At the rev-vdW-DF2 level, ordered W0.75Mo0.25SeTe in Cm, monoclinic (remark: doubtful) shows a hole mass (harmonic mean over directions) of 1.310 m_e. According to mTASK, ordered Mg0.5Hg0.5S in Cm, monoclinic has a hole mass (harmonic mean over directions) of 0.630 m_e. According to PBEsol, SrHfSn2O6 in F-43m, cubic (remark: doubtful) has a hole mass (harmonic mean over directions) of 1.013 m_e. According to PBEsol, ordered AgCd0.5Zn1.5GaS4 in P1, triclinic (uniaxially strained by -3% along [010]) has a hole mass (harmonic mean over directions) of 0.439 m_e, an energy relative to the unstrained cell of 4.192 meV/atom and a uniaxial stress, positive in tension of -2.014 GPa.